crystal & system & method & remark & ground-state intrinsic atomic orbital (IAO) charge on the oxygen atom [e] \\
\hline
HfO2 on Si(110) with an interfacial SiO2 layer & O atom (bonded to 2 Si at 1.61 to 1.67 Å with an angle of 141°; 3.3 Å from the defect's centre; 0.6 Å into the amorphous SiO2 from the Si/SiO2 interface at the channel's lower face) at a Si dangling bond (backed by three Si, a centre of the Pb family) (charge -1; 0.6 Å into the Si from the Si/SiO2 interface at the channel's lower face) in a stack & HSE & one small model of the interface & -0.90 \\
SiO2/Si(111) (model 2) & O atom (bonded to 2 Si at 1.62 Å with an angle of 144°; 5.5 Å into the amorphous SiO2 from the interface) in a stack & HSE & one small model of the interface & -0.92 \\
m-HfO2(001) on a-SiO2 & O atom (bonded to 1 Si at 1.64 Å and 2 Hf at 2.08 to 2.35 Å; at the interface) in a stack & HSE & one small model of the interface & -0.86 \\
amorphous Al2O3 on amorphous InGaZnO4 & O atom (bonded to 3 Al at 1.77 to 2.00 Å; 2.2 Å from the defect's centre; 5.4 Å into the amorphous Al2O3 from the interface) at an O vacancy (charge +2; 5.1 Å into the amorphous Al2O3 from the interface) in a stack & HSE & one small model of the interface; includes a wider rearrangement of the stack & -0.87 \\
amorphous Hf0.5Zr0.5O2 on amorphous SiO2 & O atom (bonded to 3 Zr at 2.04 to 2.12 Å; 1.6 Å into the amorphous Hf0.5Zr0.5O2 from the interface) in a stack & HSE & one small model of the interface & -0.78 \\
SiO2 on the polar faces of 4H-SiC & O atom (bonded to 2 Si at 1.61 to 1.62 Å with an angle of 165°; 2.9 Å from the defect's centre; 2.5 Å into the amorphous SiO2 from the interface at the Si face (0001) of 4H-SiC) at a Si dangling bond (backed by three C) with added F (charge 0; 0.1 Å into the 4H-SiC from the interface at the Si face (0001) of 4H-SiC) in a stack & HSE & one small model of the interface & -0.91 \\